DFT results

[harmonic transition-state theory on rev-vdW-DF2] reaction Ru(acac)2(CO)2* → Ru(acac)(CO)2* + acac* on Ru(0001) precovered with 7.5 H per nm², 1.59 nm² cell, acac: acetylacetonate (remark: this method missed its lab check on clean surfaces' barriers; the saddle is mainly another motion than the bond's breaking; may be too fast, as any rise to the separated fragments isn't counted): log10 k_fwd (s⁻¹) at 200 °C = 6.5, log10 k_fwd (s⁻¹) at 300 °C = 7.8, log10 k_fwd (s⁻¹) at 400 °C = 8.6